Computed values

unpassivated Cu(111) surface, reaction AlMe2(OiPr) → AlMe(OiPr)* + Me* (dissociative adsorption), 0.88 nm² surface cell
functional: r2SCAN+rVV10
transition-state interatomic distance of the Al–C bond broken in the reaction: 3.08 Å
ν_i(TS), lower bound: 36 cm⁻¹

unpassivated Al(111) surface, reaction AlMe2(OiPr) → AlMe(OiPr)* + Me* (dissociative adsorption), 1.10 nm² surface cell
functional: r2SCAN+rVV10
transition-state interatomic distance of the Al–C bond broken in the reaction: 2.88 Å
ν_i(TS), lower bound: 93 cm⁻¹